{"formula": "Cu2BeSiTe4", "sg": "I-42m", "case": "Cu vacancy", "xc": "r2SCAN+rVV10 with HSE06 band edges", "acceptor ionization energy (1-/0) [eV]": 0.04, "E_c − ε(1-/0) [eV]": 0.78}
{"formula": "Ac1 Ag1 Ca1 Te3", "sg": "P2_1/m", "case": "silver-on-calcium antisite defect", "xc": "r2SCAN+rVV10 with HSE06 band edges", "remark": "further charges may be stable", "number of unpaired electrons (q = 0)": 1, "number of unpaired electrons (q = -1)": 0.00}
{"formula": "LaMg2NbN4", "sg": "Pmn21", "case": "Nb vacancy", "xc": "r2SCAN with HSE06 band edges", "remark": "further charges may be stable", "ε(1+/3+) − E_v [eV]": 1.21, "E_c − ε(1+/3+) [eV]": 2.30, "ε(1-/1+) − E_v [eV]": 2.23, "E_c − ε(1-/1+) [eV]": 1.28, "ε(5-/1-) − E_v [eV]": 2.59, "E_c − ε(5-/1-) [eV]": 0.91}
{"formula": "h-boron nitride", "case": "boron-site magnesium paired with a nitrogen-on-boron antisite defect", "xc": "r²SCAN", "ε(1+/2+) − E_v [eV]": -0.06, "ε(0/1+) − E_v [eV]": 1.45, "acceptor ionization energy (1-/0) [eV]": 2.91}